According to DFT-r2SCAN, O6RuY2Zn (P21) has a maximum magnetic moment on an individual atom of 1.14 μB, a saturation magnetic polarisation J_s of 0.00 T and a min(E_non-FM) − E_FM of -20 meV per magnetic atom.
At the r2SCAN+U level, Bi2FeO5 (P21) shows a maximum magnetic moment on an individual atom of 3.64 μB, a saturation magnetic polarisation J_s of 0.00 T and a min(E_non-FM) − E_FM of -79 meV per magnetic atom.
According to r2SCAN+U, MnO4Te (I41md) (remark: the magnetic order is undecided) has a maximum magnetic moment on an individual atom of 3.86 μB, a saturation magnetic polarisation J_s of 0.76 T, an absolute DOS spin polarization at E_F of 41 % and a min(E_non-FM) − E_FM of 4 meV per magnetic atom.
At the r2SCANh level, Cu2NdO4 (C2/c) (remark: 4f moments left out) shows a maximum magnetic moment on an individual atom of 0.67 μB, a saturation magnetic polarisation J_s of 0.00 T and a min(E_non-FM) − E_FM of -2 meV per magnetic atom.